TiIrSi (space group P31m, #157), neutral V<sub>Si</sub> (next to 6 Ir and 3 Ti), supercell of 27 atoms; PBEsol+DMFT; maximum long-time d-shell magnetic moment in the paramagnetic phase: 0.141 μB; largest instantaneous d-shell magnetic moment: 1.596 μB
SnGe<sub>11</sub> (space group Pm, #6); r2SCAN meta-GGA; lattice parameter a: 7.052 Å; unit-cell edge length b: 4.067 Å; unit cell dimension c: 9.970 Å
CaAlAsO (space group P6<sub>3</sub>mc, #186); GGA-PBEsol; hole conductivity effective mass (directional harmonic mean): 0.324 m_0; arithmetic mean of the Voigt and Reuss shear moduli: 42.95 GPa; Young's modulus (Voigt–Reuss–Hill average): 107.4 GPa; C11: 141.0 GPa; C12: 49.02 GPa
Pt<sub>3</sub>In<sub>8</sub>Ga (space group Pm-3m, #221); GGA-PBEsol (remark: without LO-TO splitting); top zone-centre optical mode: 168 1/cm
HfCoAl<sub>2</sub> (space group P4/mmm, #123), neutral V<sub>Co</sub>, pure-element reservoirs, 32-atom supercell; PET-OMat-S (machine-learned potential); E<sub>f</sub>: 0.98 eV
Pd<sub>6</sub>NiAu<sub>2</sub>Sn<sub>6</sub> (space group P3m1, #156), Ga<sub>Sn</sub> (site 4 of 6), substituted fraction x = 1/18; r2SCAN meta-GGA; density of states within about 0.4 eV of the Fermi energy: 0.382 states/eV per atom
Zr<sub>3</sub>C<sub>2</sub>N (space group P-3m1, #164), (10-10)-oriented surface, 11.4 Å slab; MACE-MPA-0 (machine-learned potential); γ<sub>surf</sub>: 3.38 J/m²
HfTaSe (space group P4/nmm, #129), atomically thin sheet, 1L; r²SCAN+D3(BJ); cleaving energy: 0.70 J/m²
RbNaO (space group P4/nmm, #129), (100)-oriented surface, 10.1 Å slab; HLE17; ionisation energy: 2.92 eV
SnPbSi<sub>8</sub>Ge<sub>8</sub>C<sub>2</sub> (space group P1, #1); WC (remark: doubtful: it includes the strain energy of another functional's geometry); E<sub>f</sub>: 0.24 eV per atom
WCo<sub>3</sub>Ni<sub>4</sub> (space group I4/mmm, #139), Mn<sub>Co</sub> (next to 4 Co and 8 Ni), substituted fraction x = 1/12; r2SCAN meta-GGA; lattice parameter a: 3.499 Å; unit cell dimension c: 14.73 Å; mean dopant–neighbour distance over the 12 closest atoms: 2.547 Å; relative change in volume per atom: 0.774 %
MoVS<sub>3</sub>Se (space group P3m1, #156), neutral v<sub>Mo</sub> (next to 6 S), supercell of 36 atoms; PBEsol+DMFT; maximum long-time d-shell magnetic moment in the paramagnetic phase: 0.507 μB; largest instantaneous d-shell magnetic moment: 1.832 μB